Simulation summary

With r²SCAN, we obtain for Sr2Pt in Fm-3m a cell volume per atom of 33.1 Å³/atom.
Calculations on CaSiTeO6 in P312 with r²SCAN yield a cell volume per atom of 11.8 Å³/atom.
Calculations on Fr2CrH4F10 in P21/c with r2SCAN+U yield a cell volume per atom of 15.3 Å³/atom.
Calculations on Tl2HgCl3F in Immm with r2SCAN+rVV10 yield a cell volume per atom of 26.8 Å³/atom.
With r2SCAN+rVV10, we obtain for RbTcI<sub>6</sub> in #12 a cell volume per atom of 41.6 Å³/atom.
Calculations on K<sub>2</sub>Pb(CO<sub>3</sub>)<sub>2</sub> in #166 with r²SCAN yield a cell volume per atom of 15.1 Å³/atom.
With r²SCAN, we obtain for MgSi in #2 a cell volume per atom of 18.8 Å³/atom.
With r²SCAN, we obtain for Sr<sub>2</sub>Pd<sub>3</sub>AgIn<sub>4</sub> in #115 a cell volume per atom of 24.0 Å³/atom.